the reaction Mo(PhEt)2(g) + 22 CH3CH(CH3)OH(g) → Mo(s) + 22 CH3C(CH3)O(g) + 16 CH4(g) (PhEt: ethylbenzene) was studied in ωB97M-V with measured sublimation enthalpies (remark: this method missed its lab check), where its reaction enthalpy at 298 K equals -2.16 eV.
Within harmonic transition-state theory on RPBE//rev-vdW-DF2, the dissociation of adsorbed AlI2 into adsorbed AlI and I on the Al/Ir-terminated IrAl(110) surface (remark: DFT didn't follow the whole path) is found to have a log10 of the forward rate constant in s⁻¹ (200 °C) of 10.3, a log10 of the forward rate constant in s⁻¹ (300 °C) of 10.6, a log10 of the forward rate constant in s⁻¹ (400 °C) of 10.9 and a log10 of the backward rate constant in s⁻¹ (300 °C, per site at unit coverages) of 6.5.
The band of the bend of SiH bonded to three Si (2 modes per cell) at the reacting site after the step GeH4(g) → GeH3* + H* (at two neighbouring top atoms (bare Si and bare Si)) on otherwise H-covered Si(111) (1.2 nm² cell) was studied in rev-vdW-DF2 (remark: not checked against measurements; the product may have lower forms), where its infrared intensity (per cell, field normal to the surface) equals 0.1 km/mol.
Ga single atom on pristine 1T-phase PtSe2 monolayer, free-standing was studied in r2SCAN+rVV10 (remark: not checked against measurements; a trap on the path costs more to leave), where its barrier to pass through the sheet from where it lands equals 1.46 eV.
Within LAK on r2SCAN geometries, an O atom (bonded to 2 In and 2 Zn; 3.48 Å from the defect) at an O vacancy holding one H (charge +1; as H on metal; the missing O was bonded to 3 In; nearest metals In at 2.0 Å, In at 2.5 Å, Zn at 2.8 Å, In at 2.9 Å and In at 3.3 Å) in a-InGaZnO (In:Ga:Zn = 4:2:3) (remark: such values missed their lab check; a learned potential made the glass) is found to have a quadrupole coupling C_Q of ¹⁷O of 1.95 MHz.
Within rev-vdW-DF2, Ti(CH3NCH2)(N(CH3)2)2Cp adsorbed on Al-terminated Al3Ti(110) is found to have a longest C-C bond length within the adsorbate of 1.42 Å.
Within detailed balance with unit sticking on RPBE//rev-vdW-DF2, WOCl2 adspecies on the Si termination of tetragonal WSi2(112) (remark: the same calculation in rev-vdW-DF2 missed its lab check on binding energies; may be bound too weakly, as this method favours another spin; some starts fell apart, so it may be short-lived) is found to have a log10 of the desorption rate constant in s⁻¹ (200 °C) of -8.1, a log10 of the desorption rate constant in s⁻¹ (300 °C) of -3.4 and a log10 of the desorption rate constant in s⁻¹ (400 °C) of -0.2.
Within RPBE on r2SCAN+rVV10 geometries, Ru single atom on pristine InSe monolayer, free-standing (remark: the same calculation in r2SCAN+rVV10 missed its lab check) is found to have a binding energy (at its deepest site, against the free atom, positive if bound) of 3.87 eV.
A pair made of indium at the hafnium position and the hydrogen interstitial (In(Hf)–H(i)) in baddeleyite-type hafnium(IV) oxide (q = 0, point group C1) was studied in DFT (r2SCAN), where its bond length H-O (at the defect) equals 0.974 Å, its distance H···O (to the nearest acceptor that the defect's H faces) equals 1.995 Å and its net spin moment equals 0 μB.
Within r2SCAN with semicore states, an O atom (bonded to 4 Zn at 1.94 to 2.03 Å) in a-InGaZnO (In:Ga:Zn = 5:1:3) (melt-quench model no. 3, without defects) (remark: such values missed their lab check; a learned potential made the glass) is found to have a quadrupole coupling C_Q of ¹⁷O of 3.19 MHz.
one Na atom on ideal, vacancy-free freestanding monolayer graphene (as adsorbed) was studied in r2SCAN+rVV10 (remark: this method missed its lab check), where its distance from the sheet's mid-plane equals 2.20 Å.
Within LAK ΔSCF on r2SCAN geometries, an O atom (neighbours Zn at 1.87 Å (which has 4 O), Zn at 1.89 Å (4 O), Zn at 2.01 Å (3 O), Zn at 2.16 Å (4 O); 2.58 Å from the defect) at an O vacancy holding one H (charge -1; as H on metal; the missing O was bonded to 2 Ga and 1 Zn; nearest metals Ga at 1.6 Å, Ga at 1.7 Å, Zn at 2.1 Å, Zn at 2.6 Å and Zn at 3.5 Å) in amorphous Ga-Zn oxide (Ga:Zn = 1:2) (remark: not checked against measurements; a learned potential made the glass; metals trap two of the electrons, and in HSE06 such forms are almost never as stable as charge +1; without the cell's charged background, about 0.2 eV higher per unit of positive charge) is found to have a core-level O 1s binding-energy shift (relative to its element's mean in the defect-free film) of -0.49 eV.